We ran r²SCAN on Ga5In2Mg5 (No. 12) and found that its imaginary dielectric function ε2 (interband only) at 0.5 eV is 158, its imaginary dielectric function ε2 (interband only) at 0.75 eV is 101, its imaginary dielectric function ε2 (interband only) at 1 eV is 71, its imaginary dielectric function ε2 (interband only) at 1.25 eV is 48, its imaginary dielectric function ε2 (interband only) at 1.5 eV is 41 and its imaginary dielectric function ε2 (interband only) at 2 eV is 28.
We ran r²SCAN on Ba2AgZn3In4 (P-4m2) and found that its imaginary dielectric function ε2 (interband only) at 3 eV is 11 and its imaginary dielectric function ε2 (interband only) at 5 eV is 4.5.
We ran r²SCAN on ScBaO3 (No. 221) and found that its imaginary dielectric function ε2 (interband only) at 0.5 eV is 17, its imaginary dielectric function ε2 (interband only) at 0.75 eV is 3.5, its imaginary dielectric function ε2 (interband only) at 1 eV is 1.0, its imaginary dielectric function ε2 (interband only) at 1.25 eV is 0.32, its imaginary dielectric function ε2 (interband only) at 1.5 eV is 1.0 and its imaginary dielectric function ε2 (interband only) at 2 eV is 1.3.
We ran r²SCAN on SnGa3Ag4La2 (No. 115) and found that its imaginary dielectric function ε2 (interband only) at 0.5 eV is 51, its imaginary dielectric function ε2 (interband only) at 0.75 eV is 37, its imaginary dielectric function ε2 (interband only) at 1 eV is 22, its imaginary dielectric function ε2 (interband only) at 1.25 eV is 26, its imaginary dielectric function ε2 (interband only) at 1.5 eV is 20 and its imaginary dielectric function ε2 (interband only) at 2 eV is 15.
We ran r²SCAN on Al2Tb (No. 227) and found that its imaginary dielectric function ε2 (interband only) at 0.5 eV is 50, its imaginary dielectric function ε2 (interband only) at 0.75 eV is 36, its imaginary dielectric function ε2 (interband only) at 1 eV is 31, its imaginary dielectric function ε2 (interband only) at 1.25 eV is 26, its imaginary dielectric function ε2 (interband only) at 1.5 eV is 29 and its imaginary dielectric function ε2 (interband only) at 2 eV is 37.
When RuCo (No. 51) is calculated with r²SCAN, the imaginary dielectric function ε2 (interband only) at 0.5 eV is 128, the imaginary dielectric function ε2 (interband only) at 0.75 eV is 96, the imaginary dielectric function ε2 (interband only) at 1 eV is 83, the imaginary dielectric function ε2 (interband only) at 1.25 eV is 64, the imaginary dielectric function ε2 (interband only) at 1.5 eV is 57 and the imaginary dielectric function ε2 (interband only) at 2 eV is 42.
When MoP2 (No. 36) is calculated with r²SCAN, the imaginary dielectric function ε2 (interband only) at 0.5 eV is 2.8, the imaginary dielectric function ε2 (interband only) at 0.75 eV is 7.6, the imaginary dielectric function ε2 (interband only) at 1 eV is 10, the imaginary dielectric function ε2 (interband only) at 1.25 eV is 9.2, the imaginary dielectric function ε2 (interband only) at 1.5 eV is 12 and the imaginary dielectric function ε2 (interband only) at 2 eV is 16.
When Co2Ti2Zr (No. 36) is calculated with r²SCAN, the imaginary dielectric function ε2 (interband only) at 0.5 eV is 70, the imaginary dielectric function ε2 (interband only) at 0.75 eV is 50, the imaginary dielectric function ε2 (interband only) at 1 eV is 40, the imaginary dielectric function ε2 (interband only) at 1.25 eV is 28, the imaginary dielectric function ε2 (interband only) at 1.5 eV is 27 and the imaginary dielectric function ε2 (interband only) at 2 eV is 25.
We ran r²SCAN on Cu3Ni (No. 12) and found that its imaginary dielectric function ε2 (interband only) at 3 eV is 9.7 and its imaginary dielectric function ε2 (interband only) at 5 eV is 4.8.
We ran r²SCAN on AgZn2Al2 (R-3m) and found that its imaginary dielectric function ε2 (interband only) at 3 eV is 9.5 and its imaginary dielectric function ε2 (interband only) at 5 eV is 2.0.
When In3Rh2Sc3 (No. 189) is calculated with r²SCAN, the imaginary dielectric function ε2 (interband only) at 3 eV is 14 and the imaginary dielectric function ε2 (interband only) at 5 eV is 7.6.
We ran r²SCAN on SnZn8Mg3 (No. 156) and found that its imaginary dielectric function ε2 (interband only) at 0.5 eV is 242, its imaginary dielectric function ε2 (interband only) at 0.75 eV is 143, its imaginary dielectric function ε2 (interband only) at 1 eV is 95, its imaginary dielectric function ε2 (interband only) at 1.25 eV is 72, its imaginary dielectric function ε2 (interband only) at 1.5 eV is 51 and its imaginary dielectric function ε2 (interband only) at 2 eV is 30.
We ran r²SCAN on Mg2HfIn4 (Cmmm) and found that its imaginary dielectric function ε2 (interband only) at 3 eV is 16 and its imaginary dielectric function ε2 (interband only) at 5 eV is 5.7.
When LiAcAgGe2 (I-4m2) is calculated with r²SCAN, the imaginary dielectric function ε2 (interband only) at 3 eV is 13 and the imaginary dielectric function ε2 (interband only) at 5 eV is 10.
We ran r²SCAN on Pd4Ca3 (No. 148) and found that its imaginary dielectric function ε2 (interband only) at 0.5 eV is 72, its imaginary dielectric function ε2 (interband only) at 0.75 eV is 42, its imaginary dielectric function ε2 (interband only) at 1 eV is 25, its imaginary dielectric function ε2 (interband only) at 1.25 eV is 19, its imaginary dielectric function ε2 (interband only) at 1.5 eV is 15 and its imaginary dielectric function ε2 (interband only) at 2 eV is 8.4.
We ran r²SCAN on La2Ni3ZnAs4 (P-4m2) and found that its imaginary dielectric function ε2 (interband only) at 0.5 eV is 63, its imaginary dielectric function ε2 (interband only) at 0.75 eV is 39, its imaginary dielectric function ε2 (interband only) at 1 eV is 21, its imaginary dielectric function ε2 (interband only) at 1.25 eV is 15, its imaginary dielectric function ε2 (interband only) at 1.5 eV is 16 and its imaginary dielectric function ε2 (interband only) at 2 eV is 17.
When Sn4Ga3PdSr2 (No. 115) is calculated with r²SCAN, the imaginary dielectric function ε2 (interband only) at 0.5 eV is 66, the imaginary dielectric function ε2 (interband only) at 0.75 eV is 38, the imaginary dielectric function ε2 (interband only) at 1 eV is 31, the imaginary dielectric function ε2 (interband only) at 1.25 eV is 21, the imaginary dielectric function ε2 (interband only) at 1.5 eV is 21 and the imaginary dielectric function ε2 (interband only) at 2 eV is 22.
When Cu4Sr3Si2 (No. 12) is calculated with r²SCAN, the imaginary dielectric function ε2 (interband only) at 3 eV is 6.8 and the imaginary dielectric function ε2 (interband only) at 5 eV is 5.8.
When Al2Pd2Ca (No. 129) is calculated with r²SCAN, the imaginary dielectric function ε2 (interband only) at 0.5 eV is 122, the imaginary dielectric function ε2 (interband only) at 0.75 eV is 67, the imaginary dielectric function ε2 (interband only) at 1 eV is 39, the imaginary dielectric function ε2 (interband only) at 1.25 eV is 20, the imaginary dielectric function ε2 (interband only) at 1.5 eV is 15 and the imaginary dielectric function ε2 (interband only) at 2 eV is 7.9.
We ran r²SCAN on Sr2Rh2Sn3 (C2/m) and found that its imaginary dielectric function ε2 (interband only) at 0.5 eV is 50, its imaginary dielectric function ε2 (interband only) at 0.75 eV is 28, its imaginary dielectric function ε2 (interband only) at 1 eV is 16, its imaginary dielectric function ε2 (interband only) at 1.25 eV is 15, its imaginary dielectric function ε2 (interband only) at 1.5 eV is 13 and its imaginary dielectric function ε2 (interband only) at 2 eV is 14.
We ran r²SCAN on ZrTiV4 (I-4m2) and found that its imaginary dielectric function ε2 (interband only) at 3 eV is 18 and its imaginary dielectric function ε2 (interband only) at 5 eV is 9.6.
We ran r²SCAN on GaZn3Ir2Sr2 (No. 8) and found that its imaginary dielectric function ε2 (interband only) at 0.5 eV is 59, its imaginary dielectric function ε2 (interband only) at 0.75 eV is 35, its imaginary dielectric function ε2 (interband only) at 1 eV is 28, its imaginary dielectric function ε2 (interband only) at 1.25 eV is 24, its imaginary dielectric function ε2 (interband only) at 1.5 eV is 23 and its imaginary dielectric function ε2 (interband only) at 2 eV is 19.
We ran r²SCAN on AgPdMgSr (No. 160) and found that its imaginary dielectric function ε2 (interband only) at 3 eV is 4.9 and its imaginary dielectric function ε2 (interband only) at 5 eV is 2.4.
We ran r²SCAN on Ga2Pd3 (No. 166) and found that its imaginary dielectric function ε2 (interband only) at 0.5 eV is 25, its imaginary dielectric function ε2 (interband only) at 0.75 eV is 29, its imaginary dielectric function ε2 (interband only) at 1 eV is 26, its imaginary dielectric function ε2 (interband only) at 1.25 eV is 29, its imaginary dielectric function ε2 (interband only) at 1.5 eV is 22 and its imaginary dielectric function ε2 (interband only) at 2 eV is 12.